Computed values

At the hybrid DFT (HSE06) level, electrons in the conduction band of Ir3SmB2 [P6/mmm, No. 191] shows a highest power factor over relaxation time (300 K) of 0.88 ×10¹⁰ W/(m K² s), a highest power factor over relaxation time (600 K) of 3.7 ×10¹⁰ W/(m K² s) and a highest power factor over relaxation time (900 K) of 9.1 ×10¹⁰ W/(m K² s).
At the HSE06 + spin-orbit coupling level, electrons in the conduction band of ScBiO3 [C2/c, No. 15] shows a highest power factor over relaxation time (with a coefficient of at least 100 microvolt per K, 600 K) of 9.0 ×10¹⁰ W/(m K² s) and a highest power factor over relaxation time (with a coefficient of at least 100 microvolt per K, 900 K) of 17 ×10¹⁰ W/(m K² s).
At the r2SCAN + spin-orbit coupling level, holes in Y2WO6 [P212121] (remark: The holes are so heavy that they may hop rather than move in bands, which the calculation assumes) shows a highest power factor over relaxation time (300 K) of 4.9 ×10¹⁰ W/(m K² s), a highest power factor over relaxation time (600 K) of 8.1 ×10¹⁰ W/(m K² s) and a highest power factor over relaxation time (900 K) of 9.4 ×10¹⁰ W/(m K² s).
At the HSE06 + spin-orbit coupling level, electrons in the conduction band of Sb2F7 [P2_1/m, No. 11] shows a highest power factor over relaxation time (900 K) of 17 ×10¹⁰ W/(m K² s).
According to HSE06 + spin-orbit coupling, valence-band holes in Bi4GeTe6S [P-3m1, No. 164] has a highest power factor over relaxation time (with a coefficient of at least 100 microvolt per K, 300 K) of 6.8 ×10¹⁰ W/(m K² s).
According to r2SCAN + spin-orbit coupling, electrons in the conduction band of Ca3N2 [C2/m, No. 12] has a highest power factor over relaxation time (300 K) of 7.0 ×10¹⁰ W/(m K² s), a highest power factor over relaxation time (600 K) of 15 ×10¹⁰ W/(m K² s) and a highest power factor over relaxation time (900 K) of 24 ×10¹⁰ W/(m K² s).
At the HSE06 + spin-orbit coupling level, valence-band holes in ordered SnSe0.25S0.75 [Pm, No. 6] shows a highest power factor over relaxation time (600 K) of 17 ×10¹⁰ W/(m K² s).
According to HSE06 + spin-orbit coupling, valence-band holes in MgSeO4 [Pnma, No. 62] has a highest power factor over relaxation time (900 K) of 24 ×10¹⁰ W/(m K² s).